Simulation summary

* Sc6WO12 (space group R-3): DFT-r2SCAN mass per unit volume 4.98 g cm⁻³, formation energy ΔE<sub>cp</sub> relative to the most competing phases -10 meV atom⁻¹, cohesive energy per atom 7.03 eV atom⁻¹
* epsilon-VO(PO<sub>4</sub>) (space group Cc, no. 9): DFT-r2SCAN mass per unit volume 3.29 g cm⁻³, formation energy ΔE<sub>cp</sub> relative to the most competing phases -72 meV atom⁻¹, cohesive energy per atom 5.59 eV atom⁻¹
* HfZn<sub>2</sub>As<sub>2</sub>I<sub>2</sub> (space group P-3m1, no. 164): DFT-r2SCAN mass per unit volume 5.85 g cm⁻³, formation energy ΔE<sub>cp</sub> relative to the most competing phases 135 meV atom⁻¹, cohesive energy per atom 3.08 eV atom⁻¹, DOS at the Fermi level 0.11 per eV per atom
* Sc<sub>6</sub>ZrN<sub>7</sub> (space group R-3m, no. 166): DFT-r2SCAN mass per unit volume 4.75 g cm⁻³, formation energy ΔE<sub>cp</sub> relative to the most competing phases 17 meV atom⁻¹, cohesive energy per atom 6.69 eV atom⁻¹, DOS at the Fermi level 0.11 per eV per atom
* Be<sub>15</sub>Cr<sub>2</sub>O<sub>18</sub> (space group P-31m, no. 162): r²SCAN+U mass per unit volume 3.40 g cm⁻³, formation energy ΔE<sub>cp</sub> relative to the most competing phases 45 meV atom⁻¹
* LaIr<sub>3</sub>B<sub>2</sub> (space group P6/mmm, no. 191): DFT-r2SCAN mass per unit volume 14.70 g cm⁻³, formation energy ΔE<sub>cp</sub> relative to the most competing phases 41 meV atom⁻¹, cohesive energy per atom 6.99 eV atom⁻¹, DOS at the Fermi level 0.31 per eV per atom
* spinel CoRh<sub>2</sub>O<sub>4</sub>: r²SCAN+U mass per unit volume 7.04 g cm⁻³, formation energy ΔE<sub>cp</sub> relative to the most competing phases -44 meV atom⁻¹
* ScOI (space group Pmmn, no. 59): r²SCAN+rVV10 mass per unit volume 4.53 g cm⁻³, formation energy ΔE<sub>cp</sub> relative to the most competing phases 26 meV atom⁻¹, cohesive energy per atom 5.65 eV atom⁻¹
* TlCl (space group Cmmm): DFT-r2SCAN mass per unit volume 6.34 g cm⁻³, formation energy ΔE<sub>cp</sub> relative to the most competing phases 13 meV atom⁻¹; vs experiment: TlCl (cubic, Pm-3m): density = 7.004 g/cm³
* GdWN3 (space group Pna21): DFT-r2SCAN mass per unit volume 10.40 g cm⁻³, formation energy ΔE<sub>cp</sub> relative to the most competing phases 5 meV atom⁻¹, cohesive energy per atom 6.43 eV atom⁻¹
* L12 PtAu3 (space group Pm-3m): DFT-r2SCAN mass per unit volume 19.30 g cm⁻³, formation energy ΔE<sub>cp</sub> relative to the most competing phases 31 meV atom⁻¹, cohesive energy per atom 3.96 eV atom⁻¹, DOS at the Fermi level 0.40 per eV per atom
* TlCuZrS3 (space group Cmcm): DFT-r2SCAN mass per unit volume 5.81 g cm⁻³, formation energy ΔE<sub>cp</sub> relative to the most competing phases -29 meV atom⁻¹, cohesive energy per atom 4.59 eV atom⁻¹